formula; space group; case; theory; atomic spin population (Voronoi partitioning) [electrons]; integrated d spin density inside the atomic PAW sphere [electrons]
monoclinic HfO2; P21/c; complex formed by Zr at the Hf position and Ti at the Hf position, charge -1, spin 1/2, about C1 symmetry, nucleus: Zr with 7 O at 2.03 to 2.29 Å, part of the defect, 3.85 Å from the atom with the most spin; HSE; 0.003; 0.003